First-principles data

monoclinic Mg3Zn3S2Se4 (Cm); DFT-r2SCAN (remark: doubtful); hole effective mass m_h* harmonically averaged over directions: 0.490 m0
cubic NbNiAl (F-43m); MACE-MPA-0 (machine-learned potential); volume per atom: 16.1 Å³ per atom
orthorhombic ZrNi5 (Cmmm), constrained to the TiNi5 lattice; DFT-r2SCAN; calculated bandgap energy: 0.00 eV; vs lab value: unstrained ZrNi5 (AuBe5 type, F-43m): band gap 0 eV (a metal, no gap)
CsKHgF6 (P3m1); PET-MAD-S 1.6 (machine-learned potential); E_form: -1.98 eV/atom